## MoCrS6 in Fm-3m
DFT (PBE) results
formation energy: 0.1 eV atom⁻¹

## PtNi$_3$Si$_4$ (platinum nickel silicide) in Pm
r²SCAN+rVV10 results
remark: doubtful: it includes the strain energy of another functional's geometry
formation energy: -0.5 eV atom⁻¹

## Pb$_3$ZrSn$_2$O$_9$ (lead zirconium tin oxide) in Cmmm
MACE-MPA-0 (machine-learned potential) results
formation energy: -1.9 eV atom⁻¹

## SSeW in P3m1
DFT-LDA results
remark: doubtful: it includes the strain energy of another functional's geometry
formation energy: -0.8 eV atom⁻¹

## C15 Ir$_2$La
DFT (PBE) results
formation energy: -0.7 eV atom⁻¹

## AgFSeSr in P4/nmm
DFT (PBE) results
formation energy: -2.0 eV atom⁻¹

## InGa$_5$As$_6$ (indium gallium arsenide) in Cm
DFT (PBEsol) results
formation energy: -0.3 eV atom⁻¹

## AlC$_3$Nb$_4$ in P6$_3$/mmc
revPBE results
remark: doubtful: it includes the strain energy of another functional's geometry
formation energy: -0.6 eV atom⁻¹

## TlPb3 in Fm-3m
PET-OMat-S (machine-learned potential) results
formation energy: 0.0 eV atom⁻¹

## HfCrN$_2$ (hafnium chromium nitride) in P4/mmm
DFT (PBEsol) results
formation energy: -1.3 eV atom⁻¹

## SrTiO$_3$ (strontium titanium oxide) in Imma
MACE-MPA-0 (machine-learned potential) results
formation energy: -3.3 eV atom⁻¹
observed: SrTiO3 (Pm-3m): formation enthalpy -398.9 kcal/mol

## GeO$_6$Si$_2$ in C222
SevenNet-0 (machine-learned potential) results
formation energy: -2.4 eV atom⁻¹

## FeAu7 in Im-3m
MACE-MPA-0 (machine-learned potential) results
formation energy: 0.1 eV atom⁻¹

## WNbS$_4$ (tungsten niobium sulfide) in P-6m2
rVV10 results
formation energy: -1.0 eV atom⁻¹

## N$_2$Na$_4$OsS in P4/mmm
MACE-MPA-0 (machine-learned potential) results
formation energy: -0.3 eV atom⁻¹

## ZrSi (zirconium silicide) in Cmcm
DFT (PBE) results
formation energy: -0.5 eV atom⁻¹
observed: ZrSi (orthorhombic): formation enthalpy -35.4 kcal/mol